Simulation summary

amorphous hafnium aluminum lanthanum tantalum oxide (Hf0.48Al0.24La0.16Ta0.12O1.86) by r²SCAN with HSE06's shift (remark: a learned potential made the glass) => calculated E_Tauc 5.20 eV, n (λ = 633 nm) 2.003
amorphous tin aluminum oxide (Sn0.66Al0.34O1.83) by r2SCAN (remark: a learned potential made the glass) => low-frequency dielectric constant 12.7
a-Si-S-Ge (32 at.% S and 30 at.% Ge, balance Si) by r²SCAN with HSE06's shift (remark: a learned potential made the glass) => n (λ = 1550 nm) 3.220
amorphous Zr63Hf26Ge11 oxide by r²SCAN+rVV10 (remark: a learned potential made the glass) => density 6.413 g/cm3, Young modulus 134 GPa, average number of nearest neighbors per cation 6.35, average bond length 2.102 Å, energy of formation ΔEf -3.47 eV per atom
amorphous Ge40Se52Te8 by r2SCAN (remark: a learned potential made the glass) => low-frequency dielectric constant 14.7
amorphous Ge11Si5Te63Se21 by r²SCAN with HSE06's shift (remark: a learned potential made the glass) => n (λ = 1550 nm) 3.947
a-SiCaSrBON (22.5 at.% Si, 8.4 at.% Ca, 6.7 at.% Sr, 4.2 at.% B, 41.9 at.% O and 16.3 at.% N) by r2SCAN (remark: a learned potential made the glass) => low-frequency dielectric constant 9.43
amorphous As29Si12Ge10Se49 by r2SCAN (remark: a learned potential made the glass) => low-frequency dielectric constant 9.08